Calculated properties

CsCuAs (space group C2/m)
functional: r²SCAN+SOC
remark: doubtful: it includes the strain energy of another functional's geometry
E_f: -0.4 eV/atom